First-principles data

Pd4Ag5 (001) (space group I4/mmm), 4.0 Å thick by r2SCAN => E_surf 1.36 J/m^2
RhGeTe (space group Pbca) by r2SCAN => unit-cell parameter a 6.391 Å, unit cell dimension b 6.427 Å, unit-cell parameter c 11.61 Å